Calculated properties

Calculations on the C–H activation step C5H6(a) → C5H5(a) + H(a) on molybdenum (110) with harmonic transition-state theory on r²SCAN+rVV10//rev-vdW-DF2 (remark: the same calculation in rev-vdW-DF2 missed its lab check on barriers) yield a log10(k_f/s⁻¹) at 200 °C of 12.0, a log10(k_f/s⁻¹) at 300 °C of 12.2, a log10(k_f/s⁻¹) at 400 °C of 12.4, a log10 of the backward rate constant in site⁻¹ s⁻¹ at 300 °C and unit coverages of 4.7 and a log10 of the fraction of gas-phase collisions with the surface that lead to reaction at 300 °C of 0.0.

With harmonic transition-state theory on RPBE//rev-vdW-DF2, we obtain for the loss of one H atom from adsorbed PH₃ to the Ru(0001) surface, leaving PH₂* and H* (remark: the saddle is mainly another motion than the bond's breaking) a log10(k_f/s⁻¹) at 200 °C of 10.8, a log10(k_f/s⁻¹) at 300 °C of 11.0, a log10(k_f/s⁻¹) at 400 °C of 11.1, a log10 of the backward rate constant in site⁻¹ s⁻¹ at 300 °C and unit coverages of 2.3 and a log10 of the fraction of gas-phase collisions with the surface that lead to reaction at 300 °C of 0.0.

With harmonic transition-state theory on r²SCAN+rVV10//rev-vdW-DF2, we obtain for the surface step Ir(CH₂CHCHCH₂)* + O* → Ir(CH₂CHCCH₂)* + OH* on the (211) face of iridium (remark: the same calculation in rev-vdW-DF2 missed its lab check on barriers) a 200 °C forward rate constant per site at unit coverages, log10(k/s⁻¹) of -7.2, a 300 °C forward rate constant per site at unit coverages, log10(k/s⁻¹) of -3.6, a 400 °C forward rate constant per site at unit coverages, log10(k/s⁻¹) of -1.1 and a log10 of the backward rate constant in site⁻¹ s⁻¹ at 300 °C and unit coverages of -0.4.

With harmonic transition-state theory on RPBE//rev-vdW-DF2, we obtain for the reaction CCHCHCCHC* → CHCCHCHC* + C* on Rh(111) precovered with 4.0 CO per nm² (1.01 nm² cell) a log10(k_f/s⁻¹) at 200 °C of 0.8, a log10(k_f/s⁻¹) at 300 °C of 3.0, a log10(k_f/s⁻¹) at 400 °C of 4.6 and a log10 of the backward rate constant in site⁻¹ s⁻¹ at 300 °C and unit coverages of 2.6.

Calculations on SiH₃SiH₂SiH₂(ads) → SiH₃SiH₂(ads) + SiH₂(ads) on C49-TiSi₂(021) (Si termination, a < c < b) with harmonic transition-state theory on RPBE//rev-vdW-DF2 yield a log10(k_f/s⁻¹) at 200 °C of 7.3, a log10(k_f/s⁻¹) at 300 °C of 8.3, a log10(k_f/s⁻¹) at 400 °C of 9.0 and a log10 of the backward rate constant in site⁻¹ s⁻¹ at 300 °C and unit coverages of 6.5.

Calculations on Ti(NH)I₂* → Ti(NH)I* + I* on N/Ti-terminated TiN(100) with harmonic transition-state theory on RPBE//rev-vdW-DF2 (remark: no saddle was found on the path) yield a log10(k_f/s⁻¹) at 200 °C of 4.8, a log10(k_f/s⁻¹) at 300 °C of 6.4, a log10(k_f/s⁻¹) at 400 °C of 7.5 and a log10 of the backward rate constant in site⁻¹ s⁻¹ at 300 °C and unit coverages of 11.9.

With harmonic transition-state theory on r²SCAN+rVV10//rev-vdW-DF2, we obtain for bond cleavage in adsorbed SiH₂Cl yielding SiH₂* + Cl* on the Mo/Si termination of tetragonal MoSi₂(110) (remark: the same calculation in rev-vdW-DF2 missed its lab check on barriers) a log10(k_f/s⁻¹) at 200 °C of 11.8, a log10(k_f/s⁻¹) at 300 °C of 11.9, a log10(k_f/s⁻¹) at 400 °C of 12.0 and a log10 of the backward rate constant in site⁻¹ s⁻¹ at 300 °C and unit coverages of 6.6.